Simulation summary

When the La-Y-Sc-Pt compound LaYSc2Pt4 [P4/mmm] is calculated with PET-MAD-S 1.6 (machine-learned potential), the energy of mixing from YScPt2 and LaScPt2 in the P4/mmm structure is 20.29 meV/atom.